PBE+U predicts that inverse spinel Co2SnO4 (space group Imma, #74) has a net magnetic moment μ of 0.00 μB per atom.